First-principles data

α-AlF3(11-20), reaction Al* + F* + HBr(g) → AlBr* + HF(g) at a top Al atom (originally bonded to 5 F), 1.39 nm² cell | rev-vdW-DF2//r2SCAN+rVV10 (remark: not checked against measurements) | reaction energy of the ligand's uptake: 0.29 eV
clean (-111) facet of m-ZrO2, reaction Zr(acnac)* + Hacnac(g) → Zr(acnac)2* + H* (on O) (acnac = 4-iminopent-2-en-2-olate) at a top Zr atom (originally bonded to 6 O), 1.33 nm² supercell | r2SCAN+rVV10 (remark: not checked against measurements; a state may be metastable) | reaction energy of the ligand's uptake: -1.44 eV
HfF4(-111), reaction Hf(C2H5)* + F* + C2H6(g) → Hf(C2H5)2* + HF(g) at a top Hf atom (originally bonded to 6 F), 1.78 nm² cell | r2SCAN+rVV10 (remark: not checked against measurements) | reaction energy of the ligand's uptake: 2.45 eV